crystal, system, theory, remark, zinc-67 quadrupolar coupling C_Q [MHz]
a-InGaZnO4 at a low density of 4.75 g/cm³, "Zn atom (bonded to 4 O at 1.84 to 2.46 Å), melt-quench model no. 3, without defects", HSE06 on r²SCAN geometries, "such values missed their lab check; a learned potential made the glass; the sign means little, as η is near 1", -44.9